Computed values

Calculations on the reaction HCl* → Cl* + H* on Si-terminated Mo5Si3(110) with optB88-vdW//rev-vdW-DF2 (remark: not checked against measurements) yield a ΔrE for separately adsorbed species of -1.91 eV.